r2SCAN+rVV10 run on NaBaSrPt (P3m1, No. 156), (0001) surface finished: surface energy = 0.2 J/m2
DFT (PBE) run on W (tungsten) (Pm-3n, No. 223), (100) surface finished: surface energy = 3.4 J/m2; vs experiment: W (Im-3m): mean surface energy = 2.9 J/m² (crystal-vapour)
r2SCAN+rVV10 run on fluorite-type ScH2 (Fm-3m), (331) surface finished: surface energy = 1.4 J/m2
DFT (r2SCAN) run on LiSr2CuO4 (I4/mmm), (101) surface, another cut (remark: may be polar) finished: surface energy = 1.1 J/m2
DFT (r2SCAN) run on MgCuAs (F-43m, No. 216), (110) surface finished: surface energy = 0.9 J/m2
DFT (r2SCAN) run on AcAgSi (I4_1md, No. 109), (112) surface finished: surface energy = 0.9 J/m2
DFT (r2SCAN) run on Ca3Si4 (Immm), (101) surface finished: surface energy = 0.7 J/m2
DFT (r2SCAN) run on KIr2B2 (I4/mmm, No. 139), (001) surface finished: surface energy = 0.5 J/m2
DFT (PBE) run on PaPt (Pm-3m, No. 221), (111) surface finished: surface energy = 1.2 J/m2
DFT (PBE) run on CsNi2Cu2Se2 (Cmmm, No. 65), (010) surface, nonmagnetic calculation finished: surface energy = 0.2 J/m2
DFT (r2SCAN) run on YbCo2Ge2 (I4/mmm, No. 139), (001) surface, alternate slab termination, spin-restricted finished: surface energy = 1.5 J/m2
DFT (r2SCAN) run on AgS (Fm-3m, No. 225), (111) surface finished: surface energy = 1.1 J/m2